We ran PET-MAD-S 1.6 (machine-learned potential) on the (100) surface of Ag1 Au1 Ba1 Ge2 [I-4m2] (9.1 Å film) and found that its surface energy is 0.77 J m⁻². We ran HSE06 on the (101) surface of Ag5 Au1 [P4/mmm] (11.2 Å film) (remark: doubtful: it includes the strain energy of another functional's geometry) and found that its surface energy is 0.91 J m⁻².